Simulation summary

HSE06 run on NiAu5Cu6 (Cmmm), neutral Au vacancy (site 1 of 3), 36-atom cell finished: density of states within about 0.4 eV of the Fermi energy = 0.232 states/eV per atom
r2SCAN run on A15 Cr3Ge, iron on the germanium site, sublattice concentration 1/8 finished: a = 4.543 Å, average distance from the impurity site to the 12 nearest atoms = 2.518 Å, relative change in mean atomic volume = -0.237 %
HSE06 run on RbNbS3 (No. 8), arsenic on the sulfur site (site 3 of 4), sublattice concentration 1/18 (remark: doubtful) finished: calculated widest band gap in the vicinity of the Fermi level = 1.136 eV
HISS run on germanium disulfide(010) slab (No. 43), 15.0 Å thick layer finished: calculated band-gap energy = 3.3 eV [experiment: bulk GeS2 (amorphous): optical gap = 3.15 eV]